Calculations on hexagonal Si3N4 (silicon nitride) in P6_3/m (beta-Si3N4 lattice, stretched by the same strain along two orthogonal axes in (11-20), thickness free to change) with r2SCAN meta-GGA yield a length of the most stretched Si–N bond at 10% biaxial strain of 1.889 angstrom, a length of the most stretched Si–N bond at 12% biaxial strain of 1.924 angstrom, a length of the most stretched Si–N bond at 14% biaxial strain of 1.961 angstrom and a length of the most stretched Si–N bond at 16% biaxial strain of 1.999 angstrom.